According to DFT-r2SCAN, LiGd$_{2}$RuO$_{6}$ (P2$_{1}$/c) has a mass per unit volume of 7.47 g/cm^3, a formation energy with respect to competing phases of -23 meV atom⁻¹ and a cohesive energy (E$_{coh}$) of 5.97 eV atom⁻¹.
At the r2SCAN+U level, LiCuCoF$_{6}$ (P4$_{2}$nm) shows a net magnetization of 0.00 μB/atom.
At the DFT-r2SCAN level, SrCrO$_{2}$ (P4/mmm) shows a mass per unit volume of 5.27 g/cm^3 and a cohesive energy (E$_{coh}$) of 5.27 eV atom⁻¹.
At the DFT-r2SCAN level, TaVRe (I4mm) shows a shear modulus of elasticity of 125 GPa and an elastic modulus of 323 GPa.
At the DFT-r2SCAN level, ZrNi2Zn3 (P6/mmm) shows a calculated band-gap energy of 0.00 eV.
According to r2SCAN+rVV10, RbCaLuSe$_{3}$ (P2$_{1}$/m) has a net magnetization of 0.00 μB/atom.
At the AFQMC on cohesion (against r2SCAN) level, cubic perovskite caesium calcium fluoride shows an auxiliary-field quantum Monte Carlo correction to the cohesive energy of -0.04 eV atom⁻¹.
At the r2SCAN+rVV10 level, ordered KW$_{1.5}$Mo$_{1.5}$Te$_{3}$ (P$\bar{6}$) shows a mass per unit volume of 7.54 g/cm^3, a formation energy with respect to competing phases of -2 meV atom⁻¹ and a cohesive energy (E$_{coh}$) of 4.77 eV atom⁻¹.